| Crystal | Symmetry | Case | Functional | Remark | Result |
|---|---|---|---|---|---|
| CuPdMg | Pnma | - | r2SCAN meta-GGA | - | volume 14.5 Å³/atom |
| NiY3O6 | P2_1/c | - | r2SCAN+U | - | formation energy -3.18 eV/atom |
| Sc2BaO4 | Fd-3m | - | r2SCAN meta-GGA | - | formation energy -3.50 eV/atom |
| InHgSb2 | R-3m | - | r2SCAN+rVV10 | - | relative energy of the chalcopyrite form -10 meV per atom |
| Cu2KCl4F | P-1 | - | r2SCAN meta-GGA | - | largest atomic moment 0.68 μB; magnetisation 0.00 T; lead of parallel spins over the best other order -10 meV per magnetic atom |
| Sn4AuCs5 | I-4 | (110) slab | r2SCAN meta-GGA | - | surface energy 0.16 J/m2 |
| AlZn2LiTe4 | I-42m | - | r2SCAN+rVV10 | - | magnetic moment 0.00 μB/atom |
| Li2Mo4O5HN3 | C2/m | - | r2SCANh | - | calculated band gap 0.97 eV |
| ZrNi2CN4 | Pmm2 | - | r2SCAN+rVV10 | the magnetic order is undecided | largest atomic moment 1.03 μB; magnetisation 0.03 T; size of the spin polarisation at Fermi level 11 % |
| Mg2S2O4 | Imma | - | r2SCAN+rVV10 | - | volume 14.2 Å³/atom |
| CrMn2Te3 | Ibam | - | r2SCAN meta-GGA | - | gain of a spin spiral over the lowest collinear order 1.8 meV per magnetic atom; twist of the spin spiral 321 ° per nm; period of the spin spiral 11 Å; angle from collinear of the spiral's nearest spins that turn 15 ° |
| TaTi2C3 | Pnma | - | the RPA on the bulk modulus (on r2SCAN's orbitals) | - | bulk modulus by the RPA 312 GPa |
| tungsten pentoxide | C2/c | - | r2SCAN+U | - | density 9.02 g/cm³ |
| Tb2FeCoSi2 | Pmn21 | - | r2SCAN meta-GGA | 4f moments left out | largest atomic moment 2.49 μB; magnetisation 0.00 T; size of the spin polarisation at Fermi level 0.00 % |
| RuCa4O6 | R-3c | (21-31) slab | r2SCAN meta-GGA | - | surface energy 1.26 J/m2 |
| Zr4Ca3As3 | Cmmm | - | r2SCAN meta-GGA | - | formation energy -0.91 eV/atom |
| NiZnSrO3 | C2/m | - | r2SCAN+U | - | largest atomic moment 1.63 μB; magnetisation 0.00 T; lead of parallel spins over the best other order -12 meV per magnetic atom |
| Mo2BiO7 | P2_1/m | - | r2SCAN+rVV10 | - | volume 13.5 Å³/atom |
| BaCu2(BO3)2 | I-42m | - | r2SCAN+U | - | magnetic moment 0.00 μB/atom |
| TiSeF8 | P-1 | - | r2SCAN+rVV10 | - | calculated least direct gap 4.89 eV |
| Co2RuSb4 | C2/m | - | r2SCAN+rVV10 | - | magnetic moment 0.00 μB/atom |
| Gd2NF3 | Ibam | (110) surface | r2SCAN meta-GGA | may be polar | surface energy 1.40 J/m2 |
| ZrK3SeBrF4 | I4mm | - | SCAN | - | density 3.02 g/cm³ |
| Fe2V2C3 | C2/m | - | r2SCAN meta-GGA | - | bulk modulus 214 GPa |
| Zr3Cd2B4 | R3m | - | r2SCAN meta-GGA | - | formation energy -0.74 eV/atom |
| Li2Hf2RhPtAlSn | R3m | (11-20) surface | r2SCAN meta-GGA | - | surface energy 1.77 J/m2 |
| Cd3Cu2O5 | C2/c | start: HSE06 | spin-polarised G0W0@HSE06 | - | margin from the conduction edge up to the lowest empty d level by G0W0 from HSE06 1.75 eV |
| TcOsCrO6 | R3 | - | r2SCAN+U | - | magnetic moment 0.33 μB/atom |
| Ta2CrS2 | I4/mmm | - | r2SCAN meta-GGA | - | magnetic moment 0.00 μB/atom |
| SnFeW2 | Pmmm | - | r2SCAN meta-GGA | the magnetic order is undecided | largest atomic moment 2.96 μB; magnetisation 0.44 T; size of the spin polarisation at Fermi level 12 %; lead of parallel spins over the best other order 0.0 meV per magnetic atom |
| CoCuCa2N2 | Pmmm | - | r2SCAN meta-GGA | - | density 4.25 g/cm³; energy above competing phases 6 meV/atom; cohesive energy 4.41 eV/atom |
| BiInSe2 | C2/m | - | r2SCAN+rVV10 | - | magnetic moment 0.00 μB/atom |